1. vitreous GeS2, one Kr atom, diffusion bottleneck in a single cell, its center 1.85 Å from the closest atom of the guest-free glass, closest contact d(Kr–S) = 3.29 Å: r2SCAN+rVV10 (remark: a learned potential made the glass) jump length across the barrier 6.3 Å, max net atomic shift over the hop (glass atoms only) 0.7 Å, saddle-point energy of that single hop relative to its higher-energy endpoint (lower-precision settings) 0.56 eV, energy barrier for that single jump from its lower-energy side at coarser settings 0.74 eV